Crystal  Space group  System  Method  Remark  Result
TaTi2YO8  I-4m2, #119  keeping the LaTi2TaO8 lattice  HSE06  -  calculated VBM–CBM gap 4.1 eV
Zn2Mg2SeTe3  P-4m2, #115  -  HSE06  -  lattice parameter a 4.362 Å; unit-cell edge length c 12.48 Å; D_calc 4.484 g/cm³; average nearest-neighbour interatomic distance 2.656 Å; shortest Te–neighbor distance in the first coordination shell 2.659 Å; longest Te bond length in the first coordination shell 2.769 Å
Cu5Si  P-62m  -  PET-OMat-S (machine-learned potential)  -  G_VRH 46.58 GPa; Young's modulus (Voigt–Reuss–Hill average) 125.9 GPa; c11 200.2 GPa; c12 127.0 GPa; c13 94.08 GPa; c33 239.0 GPa
Cu2O  Cmcm, #63  -  r2SCAN  -  average nearest-neighbour interatomic distance 1.856 Å; lattice parameter a 3.692 Å; b-axis length 7.213 Å; shortest Cu nearest-neighbor distance 1.854 Å
LaEu4Ba  P4/mmm, #123  -  SevenNet-l3i5 (machine-learned potential)  -  c44 8.00 GPa; isotropic Poisson ratio (VRH) 0.324; longitudinal sound velocity vl (polycrystalline) 1.909 km/s; isotropic aggregate VS 0.975 km/s; θD^el 91.25 K
Al7ZnBa2  P-4m2, #115  -  WC  doubtful  D(E) averaged from about 0.2 eV below to about 0.2 eV above EF 0.331 states/eV per atom
AlNi2Zr  P63/mmc, #194  -  MACE-MPA-0 (machine-learned potential)  -  formation energy -0.6 eV atom⁻¹
YSc3Al4Si4  Cm  -  HSE06  -  average volume per atom 18 A^3/atom
Sn2Si3C4Ge  P3m1, #156  +1% strain applied along the [11-20] axis  PET-MAD-S 1.6 (machine-learned potential)  without LO-TO splitting  top zone-centre optical mode 860 cm-1
Al5AsSb4  R3m, #160  strained +0.75% in shear between [0001] and [11-20]  MACE-MPA-0 (machine-learned potential)  -  strain energy per atom 0.114 meV/atom; shearing stress 0.171 GPa
Sr2AsCl  R-3m  -  PBEsol  -  average volume per atom 30 A^3/atom
TiHfPb2O6  Imm2, #44  at a pressure of 8 GPa  HISS+SOC  -  calculated Eg^dir 3.650 eV